First-principles data

We ran r2SCAN+D3(BJ) on F in R-3m (remark: doubtful) and found that its calculated VBM–CBM gap is 3.51 eV.
We ran HSE06 on cubic Ti<sub>3</sub>Ni in Pm-3n (remark: without LO-TO splitting) and found that its ω<sub>max</sub>(Γ) is 291 cm⁻¹.
When cubic LaCu<sub>4</sub>In in F-43m (-2% (001) biaxial strain) is calculated with PBEsol, the calculated VBM–CBM gap is 0.00 eV.
We ran PBEsol on Mg4TeO3 in P63mc and found that its volume per atom is 15.9 Å^3/atom.
We ran SevenNet-0 (machine-learned potential) on Pd2PtAg in P4/mmm and found that its lowest zone-centre optic mode frequency (negative when imaginary) is 72.06 cm⁻¹.
We ran HISS+SOC on Cd3Mg2S4Te in R3m and found that its calculated E<sub>g</sub> (direct) is 1.483 eV.
We ran OFR2 on Al2Rh in C2/m and found that its calculated VBM–CBM gap is 0.00 eV.
We ran PBEsol on orthorhombic Ag<sub>3</sub>Cu<sub>2</sub> in Fmmm and found that its calculated VBM–CBM gap is 0.00 eV.
We ran r2SCAN on monoclinic La<sub>4</sub>SeO in Cm and found that its volume per atom is 30.8 Å^3/atom.
We ran LDA on orthorhombic cobalt metasilicate (CoSiO<sub>3</sub>) in Pmma and found that its magnetic moment is 0.60 Bohr magnetons per atom.
We ran r2SCAN+rVV10 on RuPtNiSi3 in R3m and found that its density of states within about 0.2 eV of the Fermi energy is 0.592 states/eV per atom.
We ran PBEsol on tetragonal Ba<sub>2</sub>Al<sub>7</sub>Sn in P-4m2 and found that its calculated VBM–CBM gap is 0.00 eV.